First-principles data

Within PBEsol, Li2H2SbCl (space group Pm) (at 7.5 GPa) is found to have a mean atomic volume of 12.5 Å³/atom.